Computed values

compound & symmetry & system & theory & result \\
\hline
Pb2TiTaO6 & P4/mmm & -0.8% uniaxial strain along [110] & PBEsol & density of states within about 0.2 eV of the Fermi level 0.290 states/eV per atom; energy relative to the unstrained cell 0.297 meV/atom; uniaxial stress, positive in tension -1.038 GPa \\
ThSbTe & P4/nmm & - & LDA & density of states within about 0.2 eV of the Fermi level 0.492 states/eV per atom \\